Ni2AsSb (#187) | r²SCAN | density of states within about 0.2 eV of the Fermi energy 0.459 states/eV per atom | mean Fermi speed 6.276 10⁵ m/s
TiMoTe4 (#187) | DFT-LDA | density of states within about 0.4 eV of the Fermi energy 0.430 states/eV per atom
stishovite (silica), neutral V_Si, supercell size: 24 atoms, chemical potential limit: Si-rich | MACE-MPA-0+D3(BJ) (machine-learned potential) | formation enthalpy 14.03 eV
PdSeS (#14), neutral V_Se, supercell of 24 atoms | rev-vdW-DF2 | mean radial shift ⟨Δr⟩ of the defect's first neighbours (negative if inward) -0.234 angstrom | largest atomic shift in the host crystal 0.629 angstrom
MgPb (#51) | LDA (VWN) | mean Fermi speed 11.28 10⁵ m/s
YSc3Al2N6 (#6) | GGA-PBE | reciprocal of the direction-averaged inverse hole effective mass 0.476 m_0 | energy of mixing ΔE_mix (reference states: YSc5N6 and YAl5N6, both in space group P2/m) 74.69 meV atom⁻¹
ZnTlGaO4 (#160), neutral Tl_Ga, supercell of 28 atoms | HSE06@PBE | calculated largest E_g near the Fermi energy 1.632 eV | calculated E_LUMO − E_HOMO 1.632 eV
MgCd4HgSe4S2 (#8) | r²SCAN | formation enthalpy -0.79 eV atom⁻¹
Pd (Fm-3m), (110) surface, 9.7 Å film | GGA-PBE | density of states within about 0.2 eV of the Fermi energy 2.349 states/eV per atom
GeSi3C3Sn (#156), neutral V_C (next to 3 Si and 1 Sn), supercell of 32 atoms | GGA-PBE | mean radial shift ⟨Δr⟩ of the defect's first neighbours (negative if inward) -0.101 angstrom | largest atomic shift in the host crystal 0.361 angstrom
InSbSTe2 (#160), 2D form, 2L | PBE+D3(BJ) (remark: doubtful) | E_vac − E_VBM 5.27 eV
Ta3Nb2C5 (#12), Hf_Ta (site 2 of 2), 11.1% Hf doping | revTPSS | density of states within about 0.4 eV of the Fermi energy 0.331 states/eV per atom
W4S7Se (Cm), neutral W interstitial, 24-atom cell | PBE+D3(BJ) (remark: doubtful: the cells may differ in a second way, such as a distortion that only some of them made, so their differences needn't come from the stated change) | largest atomic shift in the host crystal 0.969 angstrom
KO4Cl (#62), (001) surface plane, 11.2 Å thick film | PBE0@PBE | E_vac − E_VBM 9.12 eV
Ge5Si (P3m1), P substituting for Si (site 2 of 2), 1 in 6 | r²SCAN (remark: doubtful) | total magnetic moment per cell 0.375 Bohr magnetons | maximum atom-resolved spin moment 0.035 Bohr magnetons
ferroelectric LiTaO3 (R3c), (11-20) surface, 5.1 Å film | GGA-PBE | E_surf 1.05 J/m2